Q: What does r2SCAN+rVV10 give for Cu₂Bi₂YO₄Se₂ (space group I4/mmm)?
A: The total magnetic moment per atom is 0.0 μ_B/atom.

Q: What does r2SCAN give for RhNiFe₇ (space group R3)?
A: The maximum atomic magnetic moment μ_max is 2.93 Bohr magnetons, the saturation magnetization is 2.31 T, the abs((N_↑ − N_↓)/(N_↑ + N_↓)) at EF is 52 % and the magnetic energy difference ΔE = E_other − EFM (lowest-energy other order) is 178 meV per magnetic atom.

Q: What does PBE0 give for HgLuNaF₆ (space group P3̄)?
A: The computed direct gap Eg^dir is 6.18 eV, the computed Eg^SOC is 5.96 eV, the D_calc is 7.69 g/cm3 and the E_hull (compound itself excluded from the hull) is 2 meV atom⁻¹.

Task: estimate the r2SCAN result for Pt₅ZrHf₂Sc₂ (space group Cmcm).
Answer: enthalpy of formation -1.2 eV atom⁻¹

Q: What does r2SCAN+rVV10 give for Fr2IBr5 (space group P21/m)?
A: The mean atomic volume is 41 Å^3/atom.

Q: What does r2SCAN give for Co₂ReWB₂ (space group Pmn2₁)?
A: The mean atomic volume is 10 Å^3/atom.

Task: estimate the HSEsol result for cubic zinc monoselenide.
Answer: enthalpy of formation -0.9 eV atom⁻¹
Experiment gives ZnSe (F-43m) a formation enthalpy of -163 kJ/mol, or -0.8447 eV/atom (298 K).

Task: estimate the r2SCAN+rVV10 result for Cs2NiO3 (space group Cmc21).
Answer: maximum atomic magnetic moment μ_max 1.96 Bohr magnetons and saturation magnetization 0.35 T